crystal  space group  case  method  result
WMoAuAl5  Pmm2  -  r2SCAN+D3(BJ)+SOC  electronic density of states near the Fermi level (within about 0.2 eV) 0.167 states/eV per atom
SrAg2Te2  I4/mmm, no. 139  -  LDA  me* 0.08 m_0
RbSc5Te8  C2/m  +2% uniaxial strain along [100], other dimensions held  PBEsol  strain energy per atom 1.864 meV per atom; uniaxial stress (+ tensile, − compressive) 1.024 GPa
W4BC  P2/c, no. 13  -1.5% (100) biaxial strain  r2SCAN  longest W–neighbour distance in the first coordination sphere 2.150 Å; strain perpendicular to the (100) plane 1.416 %